1. tetragonal lithium borocarbide [#109]: r2SCAN shear elastic modulus 159 GPa, tensile modulus 378 GPa